Computed values

Ti3Ru (Fm-3m), Ta substituting for Ti (next to 4 Ru and 4 Ti), 1 in 24 by r2SCAN+rVV10 → density of states within about 0.4 eV of the Fermi level 0.834 states/eV per atom, spin polarisation near the Fermi level -3.87 %, net spin moment of the cell 22.44 μB, largest spin moment on one atom 1.369 μB
Ta₂W₃C₅ (Amm2, no. 38), neutral Ta vacancy (V_Ta), 30-atom simulation cell by GGA-PBEsol → density of states within about 0.4 eV of the Fermi level 0.436 states/eV per atom
Ir₂Ni (Pnma, no. 62) by r2SCAN+SOC → density of states within about 0.4 eV of the Fermi level 1.255 states/eV per atom
Nb₂W₂S₇Se (P3m1, no. 156), substitutional Sb on the S site (Sb_S) (site 7 of 7), 4.76% Sb substitution by r2SCAN+rVV10 → density of states within about 0.4 eV of the Fermi level 0.363 states/eV per atom